Calculated properties

| Formula | Symmetry | Theory | Wavelength of the reflectance dip [nm] | Reflectivity at the bottom of the spectral dip [%] |
|---|---|---|---|---|
| EuTiO3 | I4/mcm | r²SCAN | 600 | 7 |
| Li2MgIn | Fm-3m | r²SCAN | 690 | 47 |
| AlAuNb | I4mm | r²SCAN | 520 | 50 |
| Cu2AgAl | Pmmn | r²SCAN | 450 | 30 |
| Al₇Au₂Y₃ | Cmmm | r²SCAN | 630 | 50 |
| Pd2ZrTe3 | P21/m | r2SCAN+rVV10 | 730 | 26 |
| Ir₂BaAsP | I4mm | r²SCAN | 480 | 34 |
| Rh3Ga2Al | P4/mmm | r²SCAN | 580 | 42 |
| ScBi₃O₇ | C222₁ | r²SCAN | 460 | 15 |
| LaBiSb | Cmce | r2SCAN+rVV10 | 520 | 41 |
| ordered YTe₀.₈Se₀.₂ | I4/mmm | r2SCAN+rVV10 | 440 | 17 |
| PtCu2Al6 | Immm | r²SCAN | 510 | 26 |
| Ni₄Ti₃Mg | R-3m | r²SCAN | 660 | 40 |
| IrZr₆As₂ | P-62m | r²SCAN | 400 | 42 |
| NiRhBi2 | P-3m1 | r²SCAN | 520 | 48 |
| LaMg9Pd2 | I41/amd | r²SCAN | 410 | 56 |
| SnSc₂Y | P4/mmm | r²SCAN | 400 | 36 |
| Ba3Pt2Sb4 | C2/m | r2SCAN+rVV10 | 530 | 40 |
| Zn₆Ag₂Mg | Immm | r²SCAN | 610 | 68 |
| Sc3Ga4Al2 | C2/m | r²SCAN | 510 | 51 |
| Zn₂Mg₅Ba | Immm | r²SCAN | 400 | 66 |
| AuSr₂As | Amm2 | r2SCAN+rVV10 | 420 | 38 |
| AgZrMgSc | P4mm | r²SCAN | 510 | 59 |
| Ga₈Yb₃ | Immm | r²SCAN | 660 | 50 |
| Ag₂Mg₉Ba | I4₁/amd | r²SCAN | 500 | 71 |
| Ba3Sr2Pt2 | C2/m | r²SCAN | 440 | 26 |
| CuSrGe | I4₁md | r²SCAN | 390 | 24 |
| InZn₂Ti | P4/mmm | r²SCAN | 420 | 34 |
| BiZnAu₄La₂ | P-3m1 | r²SCAN | 720 | 51 |
| Cu₆TlO₈I | Fm-3m | r²SCAN | 460 | 25 |
| InCu₆Ge | P-6m2 | r²SCAN | 390 | 41 |
| Ni₄LaCa | F-43m | r²SCAN | 520 | 49 |